Calculations on Gd<sub>2</sub>Fe<sub>12</sub>P<sub>7</sub> [Pm] with r2SCAN yield a total magnetic moment per atom of 0.45 μB per atom.

With r2SCAN+rVV10, we obtain for Ag2PdAuCl6 [P1] a total magnetic moment per atom of 0.00 μB per atom.

With r2SCAN, we obtain for tellurohauchecornite (BiNi<sub>9</sub>TeS<sub>8</sub>) a total magnetic moment per atom of 0.00 μB per atom.

With r2SCAN, we obtain for Fe<sub>7</sub>Ga<sub>12</sub> [P-1] a total magnetic moment per atom of 0.79 μB per atom.

With r2SCAN, we obtain for Co<sub>3</sub>RhPt<sub>12</sub> [P4/mmm] a total magnetic moment per atom of 0.71 μB per atom.

Calculations on Cr<sub>3</sub>Se<sub>3</sub>S [Cm] with r2SCAN yield a total magnetic moment per atom of 1.43 μB per atom.

Calculations on Rb<sub>4</sub>Ce<sub>3</sub>BiS<sub>8</sub> [R-3m] with r2SCAN+rVV10 yield a total magnetic moment per atom of 0.06 μB per atom.

Calculations on SrCoZnGa<sub>2</sub> [P4/mmm] with r2SCAN yield a total magnetic moment per atom of 0.21 μB per atom.

With r2SCAN, we obtain for Li<sub>2</sub>Ca<sub>2</sub>IrO<sub>6</sub> [C2/m] a total magnetic moment per atom of 0.00 μB per atom.

Calculations on V<sub>5</sub>S<sub>6</sub> [P-31c] with r2SCAN yield a total magnetic moment per atom of 0.18 μB per atom.

With r2SCAN, we obtain for Sc<sub>4</sub>CoNi<sub>2</sub>Rh [R-3m] a total magnetic moment per atom of 0.21 μB per atom.

Calculations on Co<sub>2</sub>Be [I4/mmm] with r2SCAN yield a total magnetic moment per atom of 0.92 μB per atom.

With r2SCAN, we obtain for Ac<sub>3</sub>Ga<sub>6</sub>O<sub>14</sub> [P321] a total magnetic moment per atom of 0.04 μB per atom.

Calculations on AgOsCl6 [P42/m] with r2SCAN yield a total magnetic moment per atom of 0.00 μB per atom.

With r2SCAN, we obtain for CrFe2Zn [Cmm2] a total magnetic moment per atom of 1.11 μB per atom.

With r2SCAN, we obtain for TaCr<sub>2</sub>Si<sub>6</sub> [C222] a total magnetic moment per atom of 0.00 μB per atom.